Calculated properties

Rh2CoAl4 (P4/mmm), V_Al^{×} center, 28-atom simulation cell, with respect to the elemental phases by DFT (LDA) (remark: doubtful: it includes the strain energy of another functional's geometry) => ΔE_f 2.92 eV
MgZr2Pt2 (P4/mbm), V_Mg^{×} center, 30-atom simulation cell, with respect to the elemental phases by r2SCAN+SOC (remark: doubtful: it includes the strain energy of another functional's geometry) => ΔE_f 2.21 eV
In7P2As2Sb3 (P1), V_In^{×} center (site 6 of 7), 28-atom simulation cell, with respect to the elemental phases by SCAN (remark: doubtful: it includes the strain energy of another functional's geometry) => ΔE_f 2.94 eV
TiTaW2 (P-3m1), V_W^{×} center (next to 4 Ti and 4 W), 36-atom simulation cell, with respect to the elemental phases by MACE-MPA-0 (machine-learned potential) => ΔE_f 3.61 eV
Sc6ZnSb2 (P-62m), V_Sb^{×} center, 27-atom simulation cell, with respect to the elemental phases by DFT (r2SCAN) => ΔE_f 4.12 eV
Mg3Ga2GeO8 (Cm), V_O^{×} center (site 4 of 8), 28-atom simulation cell, with respect to the elemental phases by DFT (r2SCAN) => ΔE_f 6.02 eV
Cu7BiO12 (Im-3), neutral H interstitial, 40-atom cell, from the pure elements by r2SCAN+D3(BJ) => ΔE_f -0.87 eV
Nb2CuC MAX phase, V_C^{×} center, 32-atom simulation cell, with respect to the elemental phases by DFT (r2SCAN) => ΔE_f 2.51 eV
In2TeS4 (I4/m), V_Te^{×} center, 28-atom simulation cell, with respect to the elemental phases by hybrid DFT (HSE06) (remark: doubtful: it includes the strain energy of another functional's geometry) => ΔE_f 2.71 eV
CsLiMnTe2 (I-4m2), V_Mn^{×} center, 45-atom simulation cell, with respect to the elemental phases by DFT (r2SCAN) (remark: not the ground state) => ΔE_f 2.38 eV
TaCuGe2 (P4/nmm), B_i^{×} center, 32-atom simulation cell, with respect to the elemental phases by hybrid DFT (HSE06) (remark: doubtful: it includes the strain energy of another functional's geometry) => ΔE_f 2.39 eV
ZrMoS2Te2 (P3m1), V_Zr^{×} center, 24-atom simulation cell, with respect to the elemental phases by SevenNet-0 (machine-learned potential) (remark: doubtful: it includes the strain energy of another functional's geometry) => ΔE_f 3.39 eV
Sc4Au3In (R-3m), neutral Au vacancy (14-fold site), 32-atom cell, from the pure elements by DFT (PBEsol) => ΔE_f 2.32 eV
Ti2WAl (P4/mmm), V_Al^{×} center, 32-atom simulation cell, with respect to the elemental phases by PET-OMat-S (machine-learned potential) => ΔE_f 2.62 eV
Hf2TaNb3C6 (P-3m1), V_Nb^{×} center (site 2 of 2), 48-atom simulation cell, with respect to the elemental phases by DFT (PBEsol) (remark: doubtful) => ΔE_f 5.40 eV
LiLaGe2 (Pnma), neutral La vacancy, 32-atom cell, from the pure elements by hybrid DFT (HSE06) (remark: doubtful: it includes the strain energy of another functional's geometry) => ΔE_f 3.85 eV